Within PET-OMat-S (machine-learned potential), PdNiSrSi (#164) is found to have a bulk modulus B0 of 71 GPa.

Within DFT (PBEsol), OsCoBa₂O₆ (#225) (remark: not the ground state) is found to have a bulk modulus B0 of 152 GPa.

LaPtGa3 (I4mm) was studied in PET-OMat-S (machine-learned potential), where its bulk modulus B0 equals 85 GPa.

Within DFT (PBEsol), Cd₃Pb₃S₂Se₄ (#164) is found to have a bulk modulus B0 of 65 GPa.

Within DFT-LDA, Ni₉Co₂Fe (#123) is found to have a bulk modulus B0 of 254 GPa.

Within DFT (PBEsol), SnRhTiLi (#216) is found to have a bulk modulus B0 of 140 GPa.

GaPt₂Sc₃ (#71) was studied in SevenNet-0 (machine-learned potential), where its bulk modulus B0 equals 112 GPa.

Within EAM (force field), Al₅Pt (#164) (remark: doubtful: it relaxed to a cell whose proportions differ from the given one's by over 8%) is found to have a bulk modulus B0 of 93 GPa.